Calculated properties

formula  space group  system  functional  result
Sc<sub>2</sub>VRh<sub>5</sub>B<sub>2</sub>  No. 127  -  HSE06  DOS within ~0.4 eV of E<sub>F</sub> 0.175 states/eV per atom; spin polarization near the Fermi level 16.25 %; maximum site-projected spin moment 1.676 μ_B
Ti<sub>2</sub>TaRuAl<sub>4</sub>  No. 25  vanadium dopant on a Ta site, 1-in-4 replacement  r2SCAN+SOC  DOS within ~0.4 eV of E<sub>F</sub> 0.640 states/eV per atom